Compound	Symmetry	Functional	Remark	Result	experiment
Bi₈Mn₇Li₂	No. 164	r²SCAN+rVV10	-	largest atomic moment 4.10 μB; magnetisation 0.81 T; size of the spin polarisation at Fermi level 29 %; lead of parallel spins over the best other order 72.6 meV per magnetic atom	-
perovskite NiKF₃	-	r²SCAN+U+rVV10	-	largest atomic moment 1.73 μB; magnetisation 0.00 T; lead of parallel spins over the best other order -75.7 meV per magnetic atom	ordered moment = 2.2 μB (perovskite, for Ni)
FeMoSi	No. 63	DFT-PBE	-	largest atomic moment 1.20 μB; magnetisation 0.38 T; size of the spin polarisation at Fermi level 30 %; lead of parallel spins over the best other order 3 meV per magnetic atom	-
MoFeO₄	No. 12	DFT-r2SCAN	-	largest atomic moment 3.79 μB; magnetisation 0.00 T; lead of parallel spins over the best other order -57 meV per magnetic atom	-
MnLi₄O₄F	No. 82	r²SCAN+rVV10	-	largest atomic moment 1.48 μB; magnetisation 0.23 T; lead of parallel spins over the best other order 2 meV per magnetic atom	-
PdFeKF₆	No. 131	r²SCAN+U	-	largest atomic moment 4.00 μB; magnetisation 0.00 T; lead of parallel spins over the best other order -94 meV per magnetic atom	-
RuLiCs₂O₄	No. 36	DFT-r2SCAN	the magnetic order is undecided	largest atomic moment 0.44 μB; magnetisation 0.08 T; lead of parallel spins over the best other order 0.0 meV per magnetic atom	-
RhSc₃Y	No. 57	DFT-PBE	-	largest atomic moment 0.11 μB; magnetisation 0.07 T; size of the spin polarisation at Fermi level 2 %; lead of parallel spins over the best other order 3 meV per magnetic atom	-
Zr6TcSb2	P-62m	DFT-r2SCAN	-	largest atomic moment 0.11 μB; magnetisation 0.03 T; size of the spin polarisation at Fermi level 34 %; lead of parallel spins over the best other order 7 meV per magnetic atom	-
TiFeAs	I4/mmm	DFT-r2SCAN	the magnetic order is undecided	largest atomic moment 2.67 μB; magnetisation 0.63 T; size of the spin polarisation at Fermi level 8 %; lead of parallel spins over the best other order 2.5 meV per magnetic atom	-
NiLuO₃	No. 2	r²SCAN+U	-	largest atomic moment 1.14 μB; size of the spin polarisation at Fermi level 100 %	NiLuO3 (monoclinic P21/n, P21/c): ordered moment = 1.4 μB (for Ni, larger-moment Ni site, charge-ordered)
Cr₂K₂O₅	No. 12	r²SCAN+U	-	largest atomic moment 1.49 μB; magnetisation 0.00 T; lead of parallel spins over the best other order -47 meV per magnetic atom	-